First-principles data

Task: estimate the PBEsol result for a random distribution of Ni on the W sublattice of W in Im-3m, no. 229 (defect-to-lattice-site ratio 12.0:100).
Answer: root-mean-square displacement of the atoms from their lattice sites 0.06 Å and largest principal strain against the perfect crystal at equal volume (in any cell, uncertain by up to 2 points) 0.4 %

Task: estimate the ωB97M-V//r2SCAN+rVV10 result for NO on the 2×1 reconstructed Ge(100) surface terminated by one Cl per dimer atom (undissociated, 0.78 molecules/nm²) (remark: not checked against measurements; at best metastable, as a reacted form is lower in r2SCAN+rVV10).
Answer: adsorption energy (negative if bound) -0.07 eV

Q: What does r2SCAN+rVV10 with HSE06 band edges give for a B dopant on a Se site (B_Se) in rhombohedral Bi2Se3 (3a site, 6-fold coordinated by Bi, average neighbour distance 3.07 Å, with elemental reservoirs) (remark: an unsure finite-size correction; not checked against measurements)?
A: The formation energy with Fermi level in mid gap is 3.22 eV and the most stable charge with Fermi level in mid gap is 5 e.

Q: What does ωB97X-D3(BJ) give for the transition state of the gas-phase oxidative addition IrCp + HI → IrHCpI (triplet pathway)?
A: The magnitude of the imaginary frequency is 780 cm-1, the total Hirshfeld charge on the first reactant's atoms is -0.20 e and the net spin population on the first reactant's atoms is 1.77.

Q: What does r2SCAN+rVV10 give for a shorted capacitor of wurtzite AlN (0001) between Pt(111) electrodes (8 cation planes thick, fcc Pt strained to fit the film, abrupt single-domain model, with 1/3 N removed for each outermost cation at its top interface, polarized toward the top interface, planes counted from the interface that the polarization points away from) (remark: not checked against measurements; an electrode reconstructed)?
A: The out-of-plane polar cation-anion offset in cation plane 1 is 0.48 Å, the out-of-plane polar cation-anion offset in cation plane 2 is 0.55 Å, the out-of-plane polar cation-anion offset in cation plane 3 is 0.56 Å, the out-of-plane polar cation-anion offset in cation plane 4 is 0.56 Å, the out-of-plane polar cation-anion offset in cation plane 5 is 0.56 Å and the out-of-plane polar cation-anion offset in cation plane 6 is 0.56 Å.

Q: What does r2SCAN+rVV10 give for the reaction F* + H* → HF(g) (recombinative desorption) at the two atoms of one dimer (Si-F and Ge-H) on otherwise chlorine-terminated Si(001)-2×1 surface (in-plane supercell area of 2.36 nm²)?
A: The change in the cell's outward dipole (at the transition state, from the surface before the step) is 0.11 e Å, the Hirshfeld charge of the reacting Si atom (at the transition state) is 0.14 e, the Hirshfeld charge of the reacting Ge atom (at the transition state) is -0.07 e, the Hirshfeld charge of the reacting F atom (at the transition state) is -0.07 e, the Hirshfeld charge of the reacting H atom (at the transition state) is 0.12 e and the change in the cell's outward dipole (after the step, with any gaseous product gone, from the surface before the step) is 0.04 e Å.

Task: estimate the r2SCAN+rVV10 result for polar o-HfO2 co-doped on the cation sublattice with Si (6.25%) and Sn (6.25%) (cell relaxed to zero stress, single Hf28Si2Sn2O64 SQS, all units switched together via the tetragonal structure) (remark: not checked against measurements; the polar phase is strongly distorted; the tetragonal structure is distorted).
Answer: energy of the reversed state relative to the start, with the dopants left in place 13.6 meV per formula unit and spontaneous polarization (half the charge switched along c) 33.6 μC/cm²

Q: What does r2SCAN give for a S–H defect pair (S_P–H_i) in zinc blende InP (charge 0, C3v symmetry, further mode above the host's phonon bands: the highest of 3, largest on a P with 4 In and 1 H as neighbours) (remark: the structure may be metastable in r2SCAN)?
A: The harmonic wavenumber is 355 cm-1.

Task: estimate the r2SCAN+rVV10 result for the band of the Al-Cl stretch of Cl bonded to Al (one mode per cell) at the reacting site after the step MoCl5 → MoCl4* + Cl* on pristine Al(111) slab (in-plane cell area of 1.1 nm²) (remark: not checked against measurements; the product may have lower forms).
Answer: infrared intensity (per cell, field normal to the surface) 12 km/mol

Q: What does r2SCAN give for an Al vacancy close to the SiO2/Al0.25Ga0.75N interface for the two polar orientations of Al0.25Ga0.75N (5.8 Å from interface 1 toward the Al0.25Ga0.75N bulk, metal-polar (0001) Al0.25Ga0.75N/SiO2 boundary, bonds to 4 N) (remark: one site in one model; the defect moves or rebonds away from this site; not converged with the cell's size; an unsure charge correction; the same calculation in HSE06 missed its lab check)?
A: The transition level above valence band of Al0.25Ga0.75N (+3/0) is 0.47 eV.

Task: estimate the binary-encounter-Bethe (BEB) theory on G0W0 levels//ωB97X-D3(BJ) result for gaseous Mo(NtBu)2(NH2) (name: amidobis(tert-butylimido)molybdenum) (remark: not checked against measurements).
Answer: electron-impact ionization rate coefficient (Maxwellian electrons, kT = 2 eV) 1.4e-15 m³/s, electron-impact ionization rate coefficient (Maxwellian electrons, kT = 3 eV) 9.4e-15 m³/s, electron-impact ionization rate coefficient (Maxwellian electrons, kT = 5 eV) 5.5e-14 m³/s and electron-impact ionization rate coefficient (Maxwellian electrons, kT = 10 eV) 2.7e-13 m³/s

Task: estimate the r2SCAN result for an Al–Si defect pair (Al_La–Si_La) in A-type La2O3 (charge -1, atom: Al with 4 O at 1.76 to 1.81 Å, part of the defect).
Answer: Bader charge of Al (ground state) 2.45 e

Q: What does PBEsol on rescaled r2SCAN geometries give for a free-standing 0.56 nm diameter [110] nanowire of Al3Hf in I4/mmm (D022 structure, 8 atoms per repeat, as Al6Hf2, 300 K, current along the wire) (remark: not checked against measurements; partly reconstructed from the ideal cut; functionals differ widely on its moments; another spin state competes)?
A: The ballistic conductance is 3.05 G₀, the ballistic conductance per cross-sectional area is 0.967 ×10¹⁵ S/m², the ratio to the bulk's ballistic conductance per area is 2.09 and the ratio to the bulk's conductivity (at the same constant relaxation time) is 1.85.

Q: What does HSE06 give for Sc-V co-doped m-HfO2 (P21/c), 6.25 cat% Sc and 6.25 cat% V (fully relaxed Hf28Sc2V2O64 supercell, one special quasi-random structure) (remark: not checked against measurements)?
A: The shortest edge of the pseudocubic cell is 5.100 Å, the middle edge of the pseudocubic cell is 5.139 Å and the longest edge of the pseudocubic cell is 5.325 Å.

Q: What does HSE06-D3(BJ)//r2SCAN+rVV10 give for the reaction Si-H* + SiMe3(NHSiMe3) → Si-NHSiMe3* + SiHMe3 (ligand's swap with surface hydrogen) on 2×1-reconstructed Si(100) surface with each dimer atom capped by a single hydrogen atom (in-plane supercell area of 1.18 nm²) (remark: its k-points omit Γ, so the gap may be too wide)?
A: The lowest unoccupied level of the slab (after the step, with any gaseous product gone, relative to vacuum) is -3.03 eV.

Q: What does PBEsol give for the band of the Al-O stretch of OH bonded to two Al (the higher in wavenumber of 2 such; one mode per cell) at the reacting site after the step O-SiMe3* + TiCl4 → O-TiCl3* + SiMe3Cl (earlier: SiMe3(NMe2) binds at O-H and loses NMe2 as HNMe2) on hydroxylated α-Al2O3(0001) surface with 15.3 bridging OH groups per nm² (in-plane cell area of 1.4 nm²) (remark: not checked against measurements; the product may have lower forms; less sure, as it couples to atoms that were held)?
A: The infrared intensity (per cell, field normal to the surface) is 2.0 km/mol.

Task: estimate the ωB97M-V/SMD//B3LYP-D4 result for the second transition state in the aqueous cleavage of the Si-Si bond of SiH(OSiH3)(SiH3)-SiH3 (a cluster model of silicon's native oxide) by NH2O⁻ (3 further explicit waters, etchant at 1 mol/L, associative path; at this point: Si-Si breaks).
Answer: Si-Si Wiberg bond order (bond to the leaving group) 0.20, intrinsic atomic orbital charge on the central Si 1.11 e and intrinsic atomic orbital charge on the leaving Si -0.18 e

Q: What does HSE06 on r2SCAN geometries give for S substituting for C at the Lomer dislocation in C in Fd-3m, no. 227 (Burgers vector 1/2⟨110⟩, line along ⟨110⟩, glide plane (001), core structure: 5/7 ring, one defect per 10.1 Å of line) (remark: the same calculation in r2SCAN missed its lab check in Si; the crystal between the cell's cores is strongly sheared)?
A: The binding energy to the dislocation (positive if they attract, Fermi level at mid-gap, charge 0 at the core and +1 in the bulk) is 5.85 eV, the binding energy to the dislocation (positive if they attract, charge +2) is 3.25 eV, the binding energy to the dislocation (positive if they attract, charge +1) is 5.18 eV, the binding energy to the dislocation (positive if they attract, charge 0) is 6.86 eV and the binding energy to the dislocation (positive if they attract, charge -1) is 8.24 eV.

Q: What does r2SCAN give for an In atom (bonded to 5 O; 3.89 Å from the defect) at an O vacancy holding one H (charge -1; as H on metal; the missing O was bonded to 1 Ga and 2 Zn; nearest metals Ga at 1.6 Å, Zn at 1.7 Å, Zn at 2.3 Å, Zn at 3.1 Å and Zn at 3.2 Å) in amorphous In-Ga-Zn-O (In:Ga:Zn = 1:1:4) (remark: not checked against measurements; a learned potential made the glass; metals trap two of the electrons, and in HSE06 such forms are almost never as stable as charge +1; without the cell's charged background, about 0.2 eV higher per unit of positive charge; with the core hole its sign may differ)?
A: The initial-state In 1s binding-energy shift (relative to its element's mean in the defect-free film) is -0.16 eV and the initial-state In 1s binding-energy shift (relative to the same atom without the defect) is 0.05 eV.

Q: What does PBEsol ΔSCF on r2SCAN+rVV10 geometries give for an In atom (in C2H6In; bonded to 2 C, and to 2 O of the surface) of the adsorbed product of the step O-H* + InMe3 → O-InMe2* + CH4 on α-quartz SiO2(10-10) bearing 7.6 vicinal Si-OH per nm² (surface concentration Γ = 0.76 nm⁻²) (remark: its lab check passed, but had no case like this; its calibration, in a metal, may not carry over; the product may have lower forms)?
A: The core-level In 3d5/2 binding energy (from the vacuum level of the adsorbate-free surface, calibrated to one measured line) is 450.53 eV.

Q: What does HISS give for a S dopant on an O site (S_O) in ordered Hf0.5Zr0.5O2 in Pc, no. 7 (O site, 2 Hf + 1 Zr neighbours at a mean 2.11 Å, net moment 0 μB at charge +2 and 1 μB at charge +1, metastable form at charge +1) (remark: a lower electronic state was found; one charge is never the lowest (negative U); such values missed their lab check)?
A: The vertical emission energy if radiative (electron capture at charge +2) is 0.44 eV.

Task: estimate the LAK on r2SCAN geometries result for an In atom (bonded to 6 O; 3.55 Å from the defect) at an O vacancy holding two H (charge 0; as two H on metals; the missing O was bonded to 2 In and 2 Ga; nearest metals Ga at 2.0 Å, Ga at 2.0 Å, In at 2.6 Å, In at 2.6 Å and Ga at 3.5 Å) in amorphous indium-gallium oxide (2:1 In:Ga) (remark: such values missed their lab check, which had only other elements; a learned potential made the glass).
Answer: quadrupole coupling C_Q of ¹¹⁵In 365 MHz

Q: What does r2SCAN+rVV10 give for a freestanding ZrO2 membrane with (101) faces and 6 cation layers, derived from the tetragonal P42/nmc polymorph (planes indexed in a 3.6 Å × 3.6 Å × 5.2 Å cell, no surface passivation, 1 substitutional Be (Zr site, top cation layer) and 1 vacant O site per 45 Å² cell) (remark: not checked against measurements)?
A: The mean change on doping in the bond vectors of cation layer 1 (counted from the face near the dopants) is 0.77 Å, the mean change on doping in the bond vectors of cation layer 2 (counted from the face near the dopants) is 0.23 Å, the mean change on doping in the bond vectors of cation layer 3 (counted from the face near the dopants) is 0.05 Å, the mean change on doping in the bond vectors of cation layer 4 (counted from the face near the dopants) is 0.02 Å, the mean change on doping in the bond vectors of cation layer 5 (counted from the face near the dopants) is 0.02 Å and the mean change on doping in the bond vectors of cation layer 6 (counted from the face near the dopants) is 0.05 Å.

Q: What does harmonic transition-state theory on rev-vdW-DF2 give for the surface reaction CH3CH2I* → CH3CHI* + H* on the (111) face of rhodium at an initial methylcyclopentadienyl (MeCp) coverage of 1.9 nm⁻² (in-plane cell area 1.57 nm²) (remark: this method missed its lab check on clean surfaces' barriers; only an estimate, as no saddle converged; further bonds break past the saddle)?
A: The log10 of the forward rate constant in s⁻¹ (200 °C) is 7.2, the log10 of the forward rate constant in s⁻¹ (300 °C) is 8.1 and the log10 of the forward rate constant in s⁻¹ (400 °C) is 8.7.

Q: What does HSE06 (relaxed in HSE06) give for self-trapped holes (a peroxide at charge +2) in amorphous In-Ga-Zn oxide (In:Ga:Zn = 2:1:3) (remark: a learned potential made the glass; not checked against measurements, and a related check on crystals missed)?
A: The standard deviation over sites at the top of the valence band of the transition level (+2/0) is 0.19 eV and the standard deviation over sites at the top of the valence band of the transition level (+2/+1) is 0.29 eV.

Task: estimate the rev-vdW-DF2 result for CH3O(ads) on PF3-precovered Ir(111) with a PF3 areal density of 2.9 × 10^14 cm⁻² (in-plane cell area 1.03 nm²).
Answer: shortest bond from adsorbate O to surface Ir 2.15 Å, longest C-H bond length within the adsorbate 1.11 Å and C-O bond length within the adsorbate 1.44 Å

Q: What does HSE06 give for W on Ge's site in rutile GeO2 in P42/mnm (charge +1, spin 1/2, about D2h symmetry, nucleus: O with 1 W at 1.92 Å and 2 Ge at 1.92 Å, 1.92 Å from the atom with the most spin, mean of 2 alike)?
A: The principal ¹⁷O hyperfine value (smallest in size) is 0.22 MHz, the principal ¹⁷O hyperfine value (middle in size) is 1.95 MHz, the principal ¹⁷O hyperfine value (largest in size) is 4.75 MHz and the core-polarization part of the isotropic ¹⁷O hyperfine coupling is -1.70 MHz.

Q: What does ωB97X-D3(BJ) give for the TS of the protolysis WO(CH3O)2Cl2(g) + CH3OH(g) → WO(CH3O)3Cl(g) + HCl(g) (on the singlet surface)?
A: The magnitude of the imaginary frequency is 408 cm-1 and the total Hirshfeld charge on the first reactant's atoms is -0.05 e.

Task: estimate the r2SCAN+rVV10 on r2SCAN geometries result for an interstitial W in organosilicate glass (SiCOH) where methyl groups number one-third of the Si atoms (energetically preferred site of each cell, arithmetic mean over cells) (remark: not checked against measurements; the glass is a bond-switching model).
Answer: transition level above valence band (+2/+1) 1.74 eV and transition level above valence band (+1/0) 2.67 eV

Task: estimate the r2SCAN result for an O atom (bonded to 2 In and 2 Ga at 1.94 to 2.44 Å) in amorphous In-Ga-Zn-O (In:Ga:Zn = 1:2:1) (non-defective cell, melt-quench realization 8) (remark: such values missed their lab check; a learned potential made the glass).
Answer: quadrupole coupling C_Q of ¹⁷O 5.17 MHz and field-gradient asymmetry η 0.56

Q: What does RPBE//rev-vdW-DF2 give for the decomposition of SiH3Cl* to SiH2Cl* + H* over silicon-terminated tetragonal WSi2(112) with preadsorbed oxygen (12.9 atoms/nm²) (in-plane cell area 1.24 nm²) (remark: the surface itself rearranges; may include a further rebuilding of the surface)?
A: The reverse activation barrier from the separately adsorbed products is 1.47 eV and the energy of the transition state relative to the gas-phase reactant is 1.67 eV.

Task: estimate the r2SCAN result for TiAl in P4/mmm (L10 structure, in shear on (001) along [100], other stresses relaxed) (remark: run without spin, though a magnetic state lies lower at the highest stress; past the first instability in r2SCAN).
Answer: true shear stress (at 21% shear strain) 18.0 GPa, true shear stress (at 22% shear strain) 18.0 GPa, true shear stress (at 22.8% shear strain) 17.9 GPa and true shear stress (at 23.6% shear strain) 17.6 GPa